DFT results

1. Th3Si2 in P4/mbm: DFT-r2SCAN (remark: metallic, and in good metals electrons carry most of the heat) B/G 1.77, speed of sound (longitudinal) 4.08 km/s, speed of sound (transverse waves) 2.32 km/s, average elastic wave velocity vm 2.57 km/s, ΘD 260 K, lower limit of lattice thermal conductivity 0.56 W/m-K
2. Ni₂Sc₃Si₄ in Pnma: DFT-r2SCAN (remark: metallic, and in good metals electrons carry most of the heat) B/G 1.63, speed of sound (longitudinal) 7.30 km/s, speed of sound (transverse waves) 4.24 km/s, average elastic wave velocity vm 4.70 km/s, ΘD 564 K, lower limit of lattice thermal conductivity 1.4 W/m-K
3. VCrS₃ in P2₁/m: DFT-r2SCAN B/G 1.54, speed of sound (longitudinal) 5.89 km/s, speed of sound (transverse waves) 3.47 km/s, average elastic wave velocity vm 3.85 km/s, ΘD 442 K, lower limit of lattice thermal conductivity 1.1 W/m-K
4. MnBaSi in P4/nmm: r²SCAN+rVV10 (remark: metallic, and in good metals electrons carry most of the heat) B/G 1.33, speed of sound (longitudinal) 3.68 km/s, speed of sound (transverse waves) 2.25 km/s, average elastic wave velocity vm 2.49 km/s, ΘD 252 K, lower limit of lattice thermal conductivity 0.53 W/m-K
5. TaZr₂La₃N₆ in C2/m: DFT-r2SCAN (remark: metallic, and in good metals electrons carry most of the heat) B/G 1.60, speed of sound (longitudinal) 6.56 km/s, speed of sound (transverse waves) 3.83 km/s, average elastic wave velocity vm 4.25 km/s, ΘD 523 K, lower limit of lattice thermal conductivity 1.4 W/m-K
6. CuTaS3 in P21/m: r²SCAN+rVV10 B/G 2.17, speed of sound (longitudinal) 3.47 km/s, speed of sound (transverse waves) 1.85 km/s, average elastic wave velocity vm 2.07 km/s, ΘD 227 K, lower limit of lattice thermal conductivity 0.54 W/m-K
7. La2CuGa10 in I4/mmm: DFT-r2SCAN (remark: metallic, and in good metals electrons carry most of the heat) B/G 1.87, speed of sound (longitudinal) 4.42 km/s, speed of sound (transverse waves) 2.47 km/s, average elastic wave velocity vm 2.75 km/s, ΘD 305 K, lower limit of lattice thermal conductivity 0.72 W/m-K
8. SnInF₅ in Immm: DFT-r2SCAN B/G 3.43, speed of sound (longitudinal) 4.63 km/s, speed of sound (transverse waves) 2.12 km/s, average elastic wave velocity vm 2.39 km/s, ΘD 272 K, lower limit of lattice thermal conductivity 0.72 W/m-K
9. Pt₅NiFe₆ in Immm: DFT-r2SCAN (remark: metallic, and in good metals electrons carry most of the heat) B/G 2.57, speed of sound (longitudinal) 4.79 km/s, speed of sound (transverse waves) 2.42 km/s, average elastic wave velocity vm 2.72 km/s, ΘD 340 K, lower limit of lattice thermal conductivity 0.95 W/m-K
10. Pt₂RhTa in Amm2: DFT-r2SCAN (remark: metallic, and in good metals electrons carry most of the heat) B/G 2.52, speed of sound (longitudinal) 4.89 km/s, speed of sound (transverse waves) 2.49 km/s, average elastic wave velocity vm 2.79 km/s, ΘD 335 K, lower limit of lattice thermal conductivity 0.90 W/m-K
11. ordered PdSn₀.₅Ge₀.₅ in Pmn2₁: DFT-r2SCAN (remark: metallic, and in good metals electrons carry most of the heat) B/G 2.94, speed of sound (longitudinal) 4.35 km/s, speed of sound (transverse waves) 2.10 km/s, average elastic wave velocity vm 2.37 km/s, ΘD 270 K, lower limit of lattice thermal conductivity 0.70 W/m-K
12. Al₄V₅ in I4/mmm: DFT-r2SCAN (remark: metallic, and in good metals electrons carry most of the heat) B/G 1.59, speed of sound (longitudinal) 7.10 km/s, speed of sound (transverse waves) 4.15 km/s, average elastic wave velocity vm 4.60 km/s, ΘD 566 K, lower limit of lattice thermal conductivity 1.5 W/m-K
13. ZnPt₅ in Cmmm: DFT-r2SCAN (remark: metallic, and in good metals electrons carry most of the heat) B/G 3.31, speed of sound (longitudinal) 4.25 km/s, speed of sound (transverse waves) 1.97 km/s, average elastic wave velocity vm 2.22 km/s, ΘD 268 K, lower limit of lattice thermal conductivity 0.75 W/m-K
14. Ag2FeSbO6 in P21/c: r²SCAN+U B/G 2.21, speed of sound (longitudinal) 6.07 km/s, speed of sound (transverse waves) 3.22 km/s, average elastic wave velocity vm 3.60 km/s, ΘD 474 K, lower limit of lattice thermal conductivity 1.4 W/m-K
15. Sn₂Au₃Pd₂ in C2/m: DFT-r2SCAN (remark: metallic, and in good metals electrons carry most of the heat) B/G 5.46, speed of sound (longitudinal) 3.29 km/s, speed of sound (transverse waves) 1.26 km/s, average elastic wave velocity vm 1.43 km/s, ΘD 162 K, lower limit of lattice thermal conductivity 0.47 W/m-K
16. MnAlGe in Cm: DFT-r2SCAN (remark: metallic, and in good metals electrons carry most of the heat) B/G 1.22, speed of sound (longitudinal) 5.35 km/s, speed of sound (transverse waves) 3.35 km/s, average elastic wave velocity vm 3.69 km/s, ΘD 453 K, lower limit of lattice thermal conductivity 1.1 W/m-K
17. AlPt₂Mg₄Si in P-6m2: DFT-r2SCAN (remark: metallic, and in good metals electrons carry most of the heat) B/G 1.53, speed of sound (longitudinal) 5.43 km/s, speed of sound (transverse waves) 3.21 km/s, average elastic wave velocity vm 3.56 km/s, ΘD 410 K, lower limit of lattice thermal conductivity 0.99 W/m-K
18. C₁₂H₁₁ClO in Cc: r²SCAN+rVV10 B/G 1.87, speed of sound (longitudinal) 3.89 km/s, speed of sound (transverse waves) 2.17 km/s, average elastic wave velocity vm 2.42 km/s, ΘD 343 K, lower limit of lattice thermal conductivity 1.0 W/m-K
19. PdNiS₂ in P-4m2: DFT-r2SCAN B/G 4.99, speed of sound (longitudinal) 5.07 km/s, speed of sound (transverse waves) 2.01 km/s, average elastic wave velocity vm 2.28 km/s, ΘD 263 K, lower limit of lattice thermal conductivity 0.76 W/m-K
20. Mn₅Co₂Sr₉O₂₁ in C2/c: r²SCAN+U B/G 1.84, speed of sound (longitudinal) 6.09 km/s, speed of sound (transverse waves) 3.42 km/s, average elastic wave velocity vm 3.80 km/s, ΘD 483 K, lower limit of lattice thermal conductivity 1.3 W/m-K
21. MgCu3 in P63/mmc: DFT-r2SCAN (remark: metallic, and in good metals electrons carry most of the heat) B/G 2.85, speed of sound (longitudinal) 4.80 km/s, speed of sound (transverse waves) 2.35 km/s, average elastic wave velocity vm 2.64 km/s, ΘD 334 K, lower limit of lattice thermal conductivity 0.96 W/m-K
22. chromium diselenide in P6₃/mmc: r²SCAN+rVV10 B/G 1.69, speed of sound (longitudinal) 3.46 km/s, speed of sound (transverse waves) 1.99 km/s, average elastic wave velocity vm 2.21 km/s, ΘD 242 K, lower limit of lattice thermal conductivity 0.56 W/m-K
23. C₄H₂₂Cl₃NdO₁₀ in P-1: r²SCAN+rVV10 B/G 2.50, speed of sound (longitudinal) 4.47 km/s, speed of sound (transverse waves) 2.28 km/s, average elastic wave velocity vm 2.56 km/s, ΘD 363 K, lower limit of lattice thermal conductivity 1.1 W/m-K
24. Al₆IrCo₅ in Cmmm: DFT-r2SCAN (remark: metallic, and in good metals electrons carry most of the heat) B/G 1.40, speed of sound (longitudinal) 6.83 km/s, speed of sound (transverse waves) 4.13 km/s, average elastic wave velocity vm 4.56 km/s, ΘD 597 K, lower limit of lattice thermal conductivity 1.6 W/m-K